Calculated properties

Task: estimate the PBEsol on HSE06 geometries result for the point defect S(O) in α-alumina (spin-1/2 center with charge +1 and roughly C2 symmetry) (remark: this charge is never the stable one).
Answer: net spin on all the Al atoms 0.04 electrons, net spin on all the O atoms 0.42 electrons and net spin on all the S atoms 0.54 electrons